{"compound": "iridium (Ir)", "method": "TPSS", "N(E) within ~0.4 eV of E_F [states/eV per atom]": 0.894}
{"compound": "cubic LiPd₂Sn", "space_group": "Fm3̄m", "system": "Fe-on-Pd substitution, 1-in-16 replacement", "method": "DFT (PBEsol)", "N(E) within ~0.4 eV of E_F [states/eV per atom]": 0.430, "spin polarization near the Fermi level [%]": -6.28, "net magnetic moment of the simulation cell (spin only) [μB]": 1.807, "maximum local spin moment [μB]": 2.000}